First-principles data

At the hybrid DFT (HSE06) level, In substituting for Ti in MgTiF6 (P-31c) (1 in 6) shows a calculated widest gap near the Fermi level of 6.141 eV, a calculated gap between filled and empty levels of 0.000 eV, a net spin moment of the cell of 1 μB and a largest spin moment on one atom of 0.139 μB. At the hybrid DFT (HSE06) level, a neutral O vacancy (site 3 of 3) in K2CO3 (P21/c) (24-atom cell) shows a calculated widest gap near the Fermi level of 4.064 eV and a calculated gap between filled and empty levels of 4.064 eV. At the DD-r2SCANH level, Na2CdSnO4 (P2/m) shows a calculated widest gap near the Fermi level of 4.130 eV and a calculated gap between filled and empty levels of 4.130 eV. According to hybrid DFT (HSE06), a Cd_{In} center (site 2 of 3) in AlGaIn₂Sb₄ (#115) (1/8 substitution) has a calculated widest gap near the Fermi level of 0.512 eV and a calculated gap between filled and empty levels of 0.000 eV. At the r2SCAN+rVV10 level, a neutral He interstitial in NaCaLuH6 (P-6) (27-atom cell) shows a calculated widest gap near the Fermi level of 3.600 eV and a calculated gap between filled and empty levels of 3.600 eV. According to DFT (r2SCAN), a Ge_{Sb} center (site 6 of 8) in AlIn₃Sb₄ (#8) (1/16 substitution) has a calculated widest gap near the Fermi level of 0.419 eV and a calculated gap between filled and empty levels of 0.000 eV. At the DSH level, an As_{O} center in AgNCO (#11) (1/8 substitution) (remark: doubtful) shows a calculated widest gap near the Fermi level of 1.484 eV. According to hybrid DFT (HSE06), Sn₂Sr₃O₇ (#63) has a calculated widest gap near the Fermi level of 4.141 eV and a calculated gap between filled and empty levels of 4.141 eV.